First-principles data

We ran PBEsol ΔSCF on r2SCAN+rVV10 geometries on a surface N atom (bonded to 3 Ga, and to C of the adsorbate; 0.1 Å above the adsorbate-free surface's top heavy atom) beside reacted hexafluoroacetylacetone (enol) (split into C5HF6O2 (on Ga and N) and H (on N)) on bare (10-10) face of GaN (adsorbed at an areal density of 1.01/nm²) (remark: its lab check passed, but had no case like this; other products may be lower) and found that its core-level N 1s binding energy (from the vacuum level of the adsorbate-free surface, calibrated to one measured line) is 402.99 eV and its core-level N 1s binding-energy shift (relative to the substrate's own line) is 0.91 eV. When a surface N atom (bonded to 2 H, and to O of the adsorbate; accepting an H bond from N, donating an H bond to N; 0.4 Å above the adsorbate-free surface's top heavy atom) beside reacted atomic O (turned into H2NO (with NH2 from the slab, on Si)) on NH2-functionalized α-cristobalite SiO2(101) (4.9 groups/nm²) (adsorbed at an areal density of 0.61/nm²) is calculated with PBEsol ΔSCF on r2SCAN+rVV10 geometries (remark: its lab check passed, but had no case like this; one of several forms of this termination; the surface is metastable, as it has a lower form; other products may be lower), the core-level N 1s binding energy (from the vacuum level of the adsorbate-free surface, calibrated to one measured line) is 404.88 eV. We ran PBEsol ΔSCF on r2SCAN+rVV10 geometries on an N atom (bonded to 3 F, and to Ti of the surface) of intact adsorbed NF3 on pristine anatase TiO2(101) (adsorbed at an areal density of 0.86/nm²) (remark: its lab check passed, but had no case like this; at best metastable, as a reacted form is lower; less sure, as electrons probably drifted into a level that the hole pulls down) and found that its core-level N 1s binding energy (from the vacuum level of the adsorbate-free surface, calibrated to one measured line) is 413.03 eV. When an N atom (in C4H10N; bonded to 2 C, and to 2 Zn of the surface) of the adsorbed product of the step SiH2(NEt2)2 → SiH2(NEt2)* + NEt2* on wurtzite (B4) ZnO with a bare (10-10) surface (adsorbed at an areal density of 0.75/nm²) is calculated with r2SCAN ΔSCF on r2SCAN+rVV10 geometries (remark: its lab check passed, but had no case like this; the product may have lower forms), the core-level N 1s binding energy (from the vacuum level of the adsorbate-free surface, calibrated to one measured line) is 403.13 eV. We ran r2SCAN ΔSCF on r2SCAN+rVV10 geometries on a surface N atom (bonded to 3 Ti, and to Si of the adsorbate; 0.1 Å above the adsorbate-free surface's top heavy atom) beside the adsorbed product of the step N-H* + SiH2(NEt2)2 → N-SiH2(NEt2)* + HNEt2 on TiN(111) with a complete NH monolayer at the would-be N positions (adsorbed at an areal density of 1.08/nm²) (remark: its lab check passed, but had no case like this; an idealized termination; the product may have lower forms) and found that its core-level N 1s binding energy (from the Fermi level, calibrated to one measured line) is 396.42 eV, its core-level N 1s binding-energy shift (relative to the substrate's own line) is -0.79 eV, its initial-state part of the N 1s shift (relative to the substrate's own line) is -1.19 eV and its final-state (screening) part of the N 1s shift (relative to the substrate's own line) is 0.40 eV. When an N atom (in C4H12N2Zr; bonded to 2 C and Zr, and to Ga of the surface) of the adsorbed product of the step O-H* + O-Zr(NMe2)3* → (O)2Zr(NMe2)2* + HNMe2 (earlier: Zr(NMe2)4 binds at O-H and loses NMe2 as HNMe2) on amorphous InGaZnO4 bearing 6.9 OH groups per square nanometer (adsorbed at an areal density of 0.86/nm²) is calculated with HSE06 ΔSCF on r2SCAN+rVV10 geometries (remark: its lab check passed, but had no case like this; one small patch, and a learned potential made the glass; the surface is metastable, as it has a lower form; the product may have lower forms), the core-level N 1s binding energy (from the vacuum level of the adsorbate-free surface, calibrated to one measured line) is 403.27 eV. When an N atom (bonded to 2 C, and to Al of the surface) of intact adsorbed pyridine on bare α-Al2O3(1-102) (coverage 0.82 per nm²) is calculated with r2SCAN ΔSCF on r2SCAN+rVV10 geometries, the core-level N 1s binding energy (from the vacuum level of the adsorbate-free surface, calibrated to one measured line) is 405.58 eV. We ran PBEsol ΔSCF on r2SCAN+rVV10 geometries on an N atom (bonded to 2 C and Hf; one of 2 alike) of intact adsorbed HfCp(NMe2)3 on bare (110) face of GaAs (adsorbed at an areal density of 0.74/nm²) (remark: its lab check passed, but had no case like this) and found that its core-level N 1s binding energy (from the vacuum level of the adsorbate-free surface, calibrated to one measured line) is 403.32 eV.